{"formula": "Nb2O5 (amorphous)", "case": "one Kr atom, at one cell's bottleneck, in a ring of 7 Nb and 7 O atoms, centred 1.97 Å from the nearest atom of the undisturbed glass, closest contact Kr to O 2.72 Å, at the transition state", "xc": "r2SCAN+rVV10", "remark": "a learned potential made the glass; bonds of the glass change", "ω_harm of the guest (highest mode, fixed host) [1/cm]": 170, "harmonic vibrational frequency of the guest's 2nd highest mode with the glass atoms frozen [1/cm]": 120}
{"formula": "borosilicate glass with a 4:15 molar ratio of boron to silicon (model composition Si30B8O72)", "case": "one N2 molecule, at one cell's bottleneck, in a ring of 6 Si, 2 B and 8 O atoms, centred 2.04 Å from the nearest atom of the undisturbed glass, closest contact N to O 2.47 Å, at the transition state", "xc": "r2SCAN+rVV10", "remark": "the glass is a bond-switching model", "ω_harm of the guest (highest mode, fixed host) [1/cm]": 2480, "harmonic vibrational frequency of the guest's 2nd highest mode with the glass atoms frozen [1/cm]": 310, "ω_harm of the guest (3rd highest mode, fixed host) [1/cm]": 270, "4th highest guest harmonic frequency in the frozen-host approximation [1/cm]": 210, "5th highest guest harmonic frequency in the frozen-host approximation [1/cm]": 150}
{"formula": "GeSe2 (amorphous)", "case": "one CO2 molecule, solute at rest in its lowest-energy site in one amorphous cell, centred 3.47 Å from the nearest atom of the solute-free host, minimum solute–host separation r(O–Se) = 3.31 Å", "xc": "r2SCAN+rVV10", "remark": "a learned potential made the glass", "ω_harm of the guest (highest mode, fixed host) [1/cm]": 2400, "harmonic vibrational frequency of the guest's 2nd highest mode with the glass atoms frozen [1/cm]": 1350, "ω_harm of the guest (3rd highest mode, fixed host) [1/cm]": 630, "4th highest guest harmonic frequency in the frozen-host approximation [1/cm]": 620, "5th highest guest harmonic frequency in the frozen-host approximation [1/cm]": 90, "6th highest guest harmonic frequency in the frozen-host approximation [1/cm]": 70}
{"formula": "SnO2 (amorphous)", "case": "one H2O molecule, solute at rest in its lowest-energy site in one amorphous cell, centred 2.3 Å from the nearest atom of the solute-free host, minimum solute–host separation r(H–O) = 1.38 Å", "xc": "r2SCAN+rVV10", "remark": "a learned potential made the glass; for the intact gas, which may also react with the glass", "ω_harm of the guest (highest mode, fixed host) [1/cm]": 3420, "harmonic vibrational frequency of the guest's 2nd highest mode with the glass atoms frozen [1/cm]": 1850, "ω_harm of the guest (3rd highest mode, fixed host) [1/cm]": 1570, "4th highest guest harmonic frequency in the frozen-host approximation [1/cm]": 1260, "5th highest guest harmonic frequency in the frozen-host approximation [1/cm]": 910, "6th highest guest harmonic frequency in the frozen-host approximation [1/cm]": 830}
{"formula": "amorphous Na2Si2O5", "case": "one He atom, at one cell's lowest site, centred 2.87 Å from the nearest atom of the undisturbed glass, closest contact He to Na 2.87 Å, at rest", "xc": "r2SCAN+rVV10", "remark": "a learned potential made the glass", "ω_harm of the guest (highest mode, fixed host) [1/cm]": 110, "harmonic vibrational frequency of the guest's 2nd highest mode with the glass atoms frozen [1/cm]": 80}
{"formula": "Zr2Al2O7 (amorphous)", "case": "one Ar atom, at one cell's bottleneck, in a ring of 2 Al, 3 Zr and 5 O atoms, centred 1.29 Å from the nearest atom of the undisturbed glass, closest contact Ar to O 2.43 Å, at the transition state", "xc": "r2SCAN+rVV10", "remark": "a learned potential made the glass; bonds of the glass change; a lower path may be missing", "ω_harm of the guest (highest mode, fixed host) [1/cm]": 340, "harmonic vibrational frequency of the guest's 2nd highest mode with the glass atoms frozen [1/cm]": 260}
{"formula": "amorphous SiO_x network with stoichiometry x = 1.5 (represented by Si44O66)", "case": "one N2 molecule, at one cell's bottleneck, in a ring of 6 Si and 6 O atoms, centred 1.96 Å from the nearest atom of the undisturbed glass, closest contact N to O 2.44 Å, at the transition state", "xc": "r2SCAN+rVV10", "remark": "the glass is a bond-switching model", "ω_harm of the guest (highest mode, fixed host) [1/cm]": 2460, "harmonic vibrational frequency of the guest's 2nd highest mode with the glass atoms frozen [1/cm]": 330, "ω_harm of the guest (3rd highest mode, fixed host) [1/cm]": 290, "4th highest guest harmonic frequency in the frozen-host approximation [1/cm]": 240, "5th highest guest harmonic frequency in the frozen-host approximation [1/cm]": 200}
{"formula": "Y2O3 (amorphous)", "case": "one triplet O2 molecule, most stable site in a single supercell, center 2.32 Å from the nearest unperturbed host atom, shortest guest–host distance d(O–O) = 2.40 Å, static", "xc": "r2SCAN+rVV10", "remark": "a learned potential made the glass; bonds of the glass change; the search can miss sites where the gas takes an electron or reacts; the gas is partly an ion, which semilocal DFT favours; some of the gas's spin passes to the glass", "ω_harm of the guest (highest mode, fixed host) [1/cm]": 1150, "harmonic vibrational frequency of the guest's 2nd highest mode with the glass atoms frozen [1/cm]": 280, "ω_harm of the guest (3rd highest mode, fixed host) [1/cm]": 250, "4th highest guest harmonic frequency in the frozen-host approximation [1/cm]": 230, "5th highest guest harmonic frequency in the frozen-host approximation [1/cm]": 190, "6th highest guest harmonic frequency in the frozen-host approximation [1/cm]": 160}
{"formula": "Hf2Si2O5N2 (amorphous)", "case": "one H2 molecule, at one cell's bottleneck, in a ring of 3 Hf, 2 Si, 1 N and 4 O atoms, centred 1.57 Å from the nearest atom of the undisturbed glass, closest contact H to O 1.69 Å, at the transition state", "xc": "r2SCAN+rVV10", "remark": "a learned potential made the glass; bonds of the glass change", "ω_harm of the guest (highest mode, fixed host) [1/cm]": 4210, "harmonic vibrational frequency of the guest's 2nd highest mode with the glass atoms frozen [1/cm]": 1020, "ω_harm of the guest (3rd highest mode, fixed host) [1/cm]": 880, "4th highest guest harmonic frequency in the frozen-host approximation [1/cm]": 760, "5th highest guest harmonic frequency in the frozen-host approximation [1/cm]": 670}
{"formula": "MgAl2O4 (amorphous)", "case": "one Kr atom, solute at rest in its lowest-energy site in one amorphous cell, centred 2.31 Å from the nearest atom of the solute-free host, minimum solute–host separation r(Kr–Mg) = 2.60 Å", "xc": "r2SCAN+rVV10", "remark": "a learned potential made the glass; bonds of the glass change", "ω_harm of the guest (highest mode, fixed host) [1/cm]": 170, "harmonic vibrational frequency of the guest's 2nd highest mode with the glass atoms frozen [1/cm]": 140, "ω_harm of the guest (3rd highest mode, fixed host) [1/cm]": 90}
{"formula": "Ga2O3 (amorphous)", "case": "one triplet O2 molecule, transition state at a single cell's bottleneck: centre to nearest atom of the empty glass 2 Å, shortest guest–glass separation O···Ga 2.14 Å", "xc": "r2SCAN+rVV10", "remark": "a learned potential made the glass; bonds of the glass change; the search can miss sites where the gas takes an electron or reacts; the gas only turns or shifts at the saddle; a lower path may be missing", "ω_harm of the guest (highest mode, fixed host) [1/cm]": 1440, "harmonic vibrational frequency of the guest's 2nd highest mode with the glass atoms frozen [1/cm]": 370, "ω_harm of the guest (3rd highest mode, fixed host) [1/cm]": 310, "4th highest guest harmonic frequency in the frozen-host approximation [1/cm]": 280, "5th highest guest harmonic frequency in the frozen-host approximation [1/cm]": 220}
{"formula": "InGaZnO4 (amorphous)", "case": "one N2 molecule, solute at rest in its lowest-energy site in one amorphous cell, centred 1.25 Å from the nearest atom of the solute-free host, minimum solute–host separation r(N–In) = 2.45 Å", "xc": "r2SCAN+rVV10", "remark": "a learned potential made the glass; bonds of the glass change", "ω_harm of the guest (highest mode, fixed host) [1/cm]": 2450, "harmonic vibrational frequency of the guest's 2nd highest mode with the glass atoms frozen [1/cm]": 350, "ω_harm of the guest (3rd highest mode, fixed host) [1/cm]": 280, "4th highest guest harmonic frequency in the frozen-host approximation [1/cm]": 240, "5th highest guest harmonic frequency in the frozen-host approximation [1/cm]": 140, "6th highest guest harmonic frequency in the frozen-host approximation [1/cm]": 130}
{"formula": "Si40C44H60 model of a-SiC:H at 42 at% H", "case": "one Xe atom, at one cell's bottleneck, in a ring of 9 Si and 9 C atoms, centred 1.31 Å from the nearest atom of the undisturbed glass, closest contact Xe to H 2.27 Å, at the transition state", "xc": "r2SCAN+rVV10", "remark": "the glass is a bond-switching model", "ω_harm of the guest (highest mode, fixed host) [1/cm]": 160, "harmonic vibrational frequency of the guest's 2nd highest mode with the glass atoms frozen [1/cm]": 100}
{"formula": "Ta2O5 (amorphous)", "case": "one triplet O2 molecule, at one cell's bottleneck, in a ring of 6 Ta and 6 O atoms, centred 1.8 Å from the nearest atom of the undisturbed glass, closest contact O to O 2.25 Å, at the transition state", "xc": "r2SCAN+rVV10", "remark": "a learned potential made the glass; bonds of the glass change; the search can miss sites where the gas takes an electron or reacts; the barrier is only a lower bound for its path; one of the path's saddles is unconfirmed, so the barrier may be too low; a lower path may be missing", "ω_harm of the guest (highest mode, fixed host) [1/cm]": 1430, "harmonic vibrational frequency of the guest's 2nd highest mode with the glass atoms frozen [1/cm]": 360, "ω_harm of the guest (3rd highest mode, fixed host) [1/cm]": 340, "4th highest guest harmonic frequency in the frozen-host approximation [1/cm]": 290, "5th highest guest harmonic frequency in the frozen-host approximation [1/cm]": 170}